crystal	space group	method	largest long-lived d-shell local moment in the paramagnetic state [μ_B]	highest instantaneous on-site magnetic moment of the d electrons [μ_B]
Hf2MnNi3	R-3m, rhombohedral	PBEsol+DMFT	2.404	2.895